loss of CO⁺ from gaseous Cr(CO)4(PF3)⁺ to leave neutral Cr(CO)3(PF3) | ωB97M-V//ωB97X-D3(BJ) (remark: not checked against measurements; far from the other functionals; a ground state's spin is unsure) | dissociation energy at 0 K: 8.27 eV
amorphous phase of GeSe, reaction Ge-Ge + H2S → Ge-SH + H-Ge of one molecule with one Ge-Ge bond, one bond chosen as typical (2.6 Å), attacked Ge coordinated by 3 Se and 1 Ge, leaving Ge by 2 Se and 1 Ge, angles to the bond 94°, 103° | transition-state theory on r2SCAN+rVV10 (remark: not checked against measurements; a learned potential made the glass; other bonds change too; includes the molecule's move from another atom, where it may react more easily; the attacked bond doesn't fully break; no tunnelling or back reaction) | log10 of the frequency factor in s⁻¹ at 25 °C, zero-point term included: 13.8 | decadic logarithm of the rate coefficient in s⁻¹ for a molecule in the site neighbouring the bond at 400 °C: 5.4 | log10 of the frequency factor in s⁻¹ at 400 °C, zero-point term included: 13.5 | decadic logarithm of the rate coefficient in s⁻¹ for a molecule in the site neighbouring the bond at 900 °C: 8.8 | log10 of the frequency factor in s⁻¹ at 900 °C, zero-point term included: 13.4